Calculated properties

Formula  Space group  Case  Functional  Remark  Result  experiment
Mg3AuN  No. 221  -  SCAN  -  electronic density of states near the Fermi level (within about 0.4 eV) 0.300 states/eV per atom  -
Pd6Al5  No. 71  -  HISS  -  theoretical bandgap energy 0.00 eV  -
ordered AlP0.25As0.25Sb0.5  No. 156  gallium substitutional on aluminum (next to 1 As and 3 Sb), sublattice concentration 1/36  SevenNet-l3i5 (machine-learned potential)  -  energy of substitution 0.12 eV  -
ScAuSnS2Se  Cmcm  (010) surface, 21.0 Å film  vdW-DF2  -  valence band maximum below the vacuum level 5.17 eV  -
MgTiO3 perovskite  No. 62  -  r2SCAN meta-GGA  -  hole effective mass (harmonic mean over directions) 0.744 m0  -
Au6AgIn2  P42/mnm  (100) surface, 4.4 Å film  r2SCAN meta-GGA  doubtful  electronic density of states near the Fermi level (within about 0.2 eV) 0.214 states/eV per atom  -
HfWTi3C5  No. 160  neutral titanium-on-hafnium antisite, supercell size: 40 atoms, reference: pure elements  HSE06 hybrid DFT  doubtful: it includes the strain energy of another functional's geometry  defect formation energy -0.03 eV  -
zinc blende AlAs  No. 216  nickel substitutional on aluminum, sublattice concentration 1/16  HSE06 hybrid DFT  -  theoretical largest spacing between adjacent energy levels near the Fermi level 0.799 eV; theoretical HOMO-LUMO gap 0.752 eV; net spin magnetisation per cell 3 μ_B; largest single-site spin moment (m_max) 1.436 μ_B  undoped AlAs (F-43m): band gap 2.2 eV (298 K)
Ga3PSb2  R3  -  PBEsol0+SOC  -  theoretical largest spacing between adjacent energy levels near the Fermi level 0.718 eV; theoretical HOMO-LUMO gap 0.718 eV  -
AgAlSiTe4  No. 82  neutral silicon vacancy defect, supercell size: 35 atoms, reference: pure elements  DFT (PBEsol)  -  defect formation energy 2.26 eV  -
AgInSe2  No. 166  platinum substitutional on silver, sublattice concentration 1/7  vdW-DF  -  electronic density of states near the Fermi level (within about 0.4 eV) 0.281 states/eV per atom  -
TaRuAu  No. 107  (110) slab, 11.7 Å slab  WC  doubtful: it includes the strain energy of another functional's geometry  E_surf 2.08 J m-2  -
Na2BeS2  No. 15  phosphorus substitutional on sulfur, sublattice concentration 1/12  EV93  -  theoretical largest spacing between adjacent energy levels near the Fermi level 2.901 eV; theoretical HOMO-LUMO gap 0.862 eV  -
ordered Hf0.5Zr0.25Ti0.25O2  No. 6  neutral zirconium-on-hafnium antisite (site 2 of 2), supercell of 24 atoms  AM05  -  theoretical largest spacing between adjacent energy levels near the Fermi level 2.256 eV; theoretical HOMO-LUMO gap 2.256 eV  -
behoite (BeH2O2)  -  phosphorus substitutional on oxygen (site 2 of 2), sublattice concentration 1/16  DFT (PBEsol)  -  net spin magnetisation per cell 1 μ_B  -
Y2IrNi3As4  No. 115  neutral iridium-on-nickel antisite (4-fold site), supercell size: 30 atoms, reference: pure elements  r2SCAN meta-GGA  -  defect formation energy -0.33 eV  -